Within r²SCAN on HSE06 geometries, La on Zr's site next to W on Hf's site in HfZrO4 (Pc) (polar orthorhombic phase, Hf and Zr in alternate (001) planes, charge -3, spin 1, about C1 symmetry, nucleus: O with 2 Zr at 2.00 to 2.10 Å and 1 W at 2.07 Å, 2.07 Å from the atom with the most spin) (remark: the sign means little, as η is near 1) is found to have an electric quadrupole interaction constant eQV_zz/h of O-17 of 1.74 MHz.

Within r²SCAN on HSE06 geometries, a defect pair of an yttrium-on-zirconium substitution and a fluorine-on-oxygen substitution (YZr–FO) in m-ZrO₂ (charge -1, spin 1/2, on the O site with 3 Zr at a mean 2.09 Å, about C1 symmetry, nucleus: O with 4 Zr at 2.14 to 2.30 Å, 2.14 Å from the atom with the most spin) is found to have an electric quadrupole interaction constant eQV_zz/h of O-17 of 0.33 MHz and a site spin magnetisation (Voronoi-cell integration) of 0.070 electrons.

Within r²SCAN on HSE06 geometries, a defect pair of a zirconium-on-hafnium substitution and a carbon-on-oxygen substitution (ZrHf–CO) in m-HfO₂ (charge -1, spin 1/2, on the O site with 4 Hf at a mean 2.20 Å, about C1 symmetry, nucleus: O with 4 Hf at 2.15 to 2.23 Å, 2.68 Å from the atom with the most spin) (remark: this charge is never the stable one) is found to have an electric quadrupole interaction constant eQV_zz/h of O-17 of -0.68 MHz and a site spin magnetisation (Voronoi-cell integration) of 0.036 electrons.